zinc-blende gallium arsenide, Ru_Ga center, total magnetization (μB): 0 for q = +1, 1 for q = 0
functional: DFT (r2SCAN)
remark: such energies were too low in their lab check
vertical emission energy if radiative (electron capture at charge +1): 0.32 eV
vertical photoionization energy (electron release from charge 0): 0.60 eV
vertical emission energy if radiative (hole capture at charge 0): 0.36 eV
vertical photoionization energy (hole release from charge +1): 0.64 eV

splitting of the Si–N linkage of Si(OSiH₃)₂(NH₂)-NHSiH₃ (a molecular model of silicon oxynitride) by a molecule of H₃PO₄ in aqueous media, associative attack at 1 molar etchant, with 3 more water molecules included explicitly
functional: ωB97M-V/SMD//B3LYP-D4
remark: this method missed its lab check
Gibbs energy of the reactant complex relative to the separated reactants (25 °C): 9.1 kJ/mol
Gibbs energy of the first transition state relative to the separated reactants (Si-O forms, 25 °C): 23.8 kJ/mol
Gibbs energy of the first intermediate relative to the separated reactants (adduct, 25 °C): -6.4 kJ/mol
Gibbs energy of the second transition state relative to the separated reactants (2 H transfers, 25 °C): 17.4 kJ/mol
Gibbs energy of the second intermediate relative to the separated reactants (adduct, 25 °C): -15.3 kJ/mol
Gibbs energy of the third transition state relative to the separated reactants (Si-N breaks, 25 °C): -3.1 kJ/mol